Ni4CoGeO8 (#216) by r2SCAN+U -> maximum atomic magnetic moment μ_max 2.91 μB, magnetisation μ0M 0.25 T, magnetic energy difference ΔE = E_other − EFM (lowest-energy other order) -157 meV per magnetic atom